Computed values

When the gas-phase dissociation SeF4 → SeF3 + F is calculated with ωB97M-V//ωB97X-D3(BJ) (remark: not checked against measurements), the 0 K bond dissociation energy is 3.86 eV. We ran rev-vdW-DF2 on a 5-layer stack of BN in Ab Bc Ab Ba Ac stacking (bottom-up stacking notation, uppercase anions) (remark: not checked against measurements) and found that its unit-cell parameter frozen at the single-layer value is 2.509 angstrom, its Eb per interface is 21.29 meV/Å², its electrostatic potential step Δφ across the slab (vacuum above minus below) is 133.8 mV and its perpendicular 2D polarization P⊥ (positive from bottom to top) is 1.185 pC/m. When the reaction Rh(C2H4)2(Cp)* + H* → Rh(C2H4)2* + CpH* on Al/Rh-terminated RhAl(110) is calculated with harmonic transition-state theory on r2SCAN+rVV10//rev-vdW-DF2 (remark: the same calculation in rev-vdW-DF2 missed its lab check on barriers; the path may rise further; only an estimate, as no saddle converged), the log10 of the forward rate constant in site⁻¹ s⁻¹ at 200 °C and unit coverages is -0.1, the log10 of the forward rate constant in site⁻¹ s⁻¹ at 300 °C and unit coverages is 2.1, the log10 of the forward rate constant in site⁻¹ s⁻¹ at 400 °C and unit coverages is 3.7 and the log10 of the backward rate constant in site⁻¹ s⁻¹ at 300 °C and unit coverages is -11.2. When a Cl interstitial in ordered In0.125Al0.875N (Cm, No. 8) (ordered alloy, chemical potentials referenced to the elemental phases) is calculated with rev-vdW-DF2 with HSE06 band edges (remark: a lower state may be missing; not converged with the cell's size; not checked against measurements), the formation energy (EF = Eg/2) is 5.03 eV and the defect charge state q (EF at midgap) is 1 e.